{"formula": "low-density amorphous InGaZnO4 (5.24 g/cm³)", "case": "O atom (bonded to 1 In, 1 Ga and 1 Zn at 1.82 to 2.09 Å) (the lower in coupling of 2 such), defect-free, quenched sample 5", "xc": "HSE06 on r²SCAN geometries", "remark": "such values missed their lab check; a learned potential made the glass", "¹⁷O quadrupole coupling C_Q (eQV_zz/h) [MHz]": 4.70}
{"formula": "a-Al2O3 with a surface OH coverage of 7.2 per nm²", "case": "reaction O-H* + PH2(tBu) → O-PH2* + isobutane (PH2(tBu) = (tert-butyl)phosphine), 1.11 nm² cell", "xc": "r²SCAN+rVV10", "remark": "one patch of a glass that a learned potential made; other bonds change too; the slab has a lower form", "bond distance of the new P-O bond in the final state [Å]": 1.61}
{"formula": "hcp Ru asymmetric 70° GB (10 -6 -4 1)/(8 -6 -2 -9) with interstitial O", "case": "site ranked 100 of 137 from the most stable by a learned potential, 0.99 solute atoms per nm²", "xc": "r²SCAN", "min. O-Ru interatomic distance, d_min [Å]": 1.99, "Bader charge of the O solute [e]": -0.99, "O solute Voronoi volume [Å^3]": 11.1}
{"formula": "InP (indium phosphide)", "sg": "F-43m", "case": "in tension along [211], other stresses relaxed", "xc": "RPBE", "tensile stress (true) at 15% extension [GPa]": 9.30, "tensile stress (true) at 17.5% extension [GPa]": 9.59, "tensile stress (true) at 18.8% extension [GPa]": 9.50, "tensile stress (true) at 20% extension [GPa]": 9.19}
{"formula": "amorphous Si3N4, surface groups: 4.3 NH2/nm² + 4.3 NH/nm²", "case": "reaction N-H* + RuCpEt(CO)2 → N-RuEt(CO)2* + CpH (RuCpEt(CO)2 = dicarbonyl(cyclopentadienyl)(ethyl)ruthenium), 1.16 nm² cell, gas at 10 Pa", "xc": "transition-state theory on optB88-vdW//r²SCAN+rVV10", "remark": "r2SCAN+rVV10 missed its lab check on sticking probabilities; a higher saddle may lie on the way; its edge-sharing tetrahedra may be unusually reactive; one patch of a glass that a learned potential made; the slab has a lower form", "log10(r_net / s⁻¹) per site at 150 °C, competing reactions neglected": -8.5, "log10(r_net / s⁻¹) per site at 250 °C, competing reactions neglected": -7.2, "log10(r_net / s⁻¹) per site at 350 °C, competing reactions neglected": -6.3, "log10(r_net / s⁻¹) per site at 450 °C, competing reactions neglected": -5.7}
{"formula": "tetragonal barium titanate", "sg": "P4mm", "case": "Si at the Ba position", "xc": "HSE06", "remark": "the perfect host is probably unstable at 0 K; a further charge may be stable", "max. stable charge state q [e]": 2, "minimum stable charge q_min [e]": 0.00}
{"formula": "dissociation of adsorbed Mo(NH3)Cl2 into adsorbed Mo(NH3)Cl and Cl on Mo/N-terminated β-Mo2N(001)", "xc": "optB88-vdW//rev-vdW-DF2", "remark": "this method puts whole depositions too far uphill", "ΔrE for separately adsorbed species [eV]": 0.45}
{"formula": "[WO2(C6H5O)(OH)(H2O)2] dissolved in water", "case": "distorted octahedral, singlet, ligand bound by 1 phenolic O; ligand, in any protonation state: phenolate", "xc": "B3LYP-D4/C-PCM with no outer waters", "bond length from W to the ligand's phenolic O [Å]": 1.941, "W–oxo bond length [Å]": 1.739, "bond length R(W–OH) [Å]": 1.937, "distance from W to the nearest coordinated water oxygen [Å]": 2.337, "longest W–water bond distance [Å]": 2.355}
{"formula": "AlN(0001) surface terminated by NH2 on three quarters of the top Al and by NH3 on the remaining quarter", "case": "reaction N-H* + Mo(C6H6)2 → N-Mo(C6H6)(C6H6·H)*, 1.00 nm² cell, gas at 10 Pa", "xc": "transition-state theory on rev-vdW-DF2//r²SCAN+rVV10", "remark": "this method missed its lab check on sticking probabilities; a lower path may exist; a structure isn't fully relaxed; an upper limit; other bonds change too; the polar slab has an unscreened field; the product can fall back, so it assumes a further step that takes 1 s; with estimated vibrations", "log10(r_net / s⁻¹) per site at 150 °C, competing reactions neglected": -35.6, "log10(r_net / s⁻¹) per site at 250 °C, competing reactions neglected": -29.8, "log10(r_net / s⁻¹) per site at 350 °C, competing reactions neglected": -27.1, "log10(r_net / s⁻¹) per site at 450 °C, competing reactions neglected": -25.1}
{"formula": "amorphous In-Ga-Zn oxide (In:Ga:Zn = 2:2:1)", "case": "In atom (neighbours O at 2.08, 2.18, 2.19 and 2.22 Å; H at 1.76 Å; nearest metal In at 3.30 Å; 1.76 Å from the defect) at interstitial H (charge -1; as H on metal; nearest metals In at 1.8 Å, In at 2.0 Å, Ga at 2.8 Å, In at 3.1 Å and Zn at 3.2 Å)", "xc": "r²SCAN", "remark": "not checked against measurements; a learned potential made the glass; usually not the lowest form at this charge; without the cell's charged background, about 0.2 eV higher per unit of positive charge; with the core hole its sign may differ", "ΔEB(In 1s, initial state) with respect to the pristine-film In average [eV]": 0.21, "In 1s binding energy shift without final-state effects, relative to the same atom in the absence of the defect [eV]": -0.19}
{"formula": "solid Ga(C9H21Sb)(tBu)3 (C9H21Sb has SMILES C[CH](C)[Sb]([CH](C)C)[CH](C)C)", "case": "molecular crystal, space group P21/c, 4 formula units per primitive cell", "xc": "r²SCAN+rVV10//rev-vdW-DF2", "remark": "the same calculation in rev-vdW-DF2 missed its lab check on differences between like compounds", "static energy of sublimation ΔE_sub, phonons and molecular vibrations excluded [kJ mol⁻¹]": 139.3, "sublimation enthalpy at 298 K, estimated as the static lattice energy magnitude minus 2RT [kJ mol⁻¹]": 134.3}
{"formula": "monoclinic hafnium oxide", "case": "Al at the Hf position neighboring the H interstitial, net spin 1 μB at charge -1 and 0 μB at charge -2, in a metastable form at charge -1", "xc": "r²SCAN", "remark": "one charge is never the lowest (negative U); it has rearranged away from the named sites; the host also self-traps holes; such energies were too low in their lab check", "vertical photoluminescence energy for hole capture at charge -2 [eV]": 0.58, "vertical excitation energy from the VBM to the defect level, initial charge state -1 [eV]": 3.91}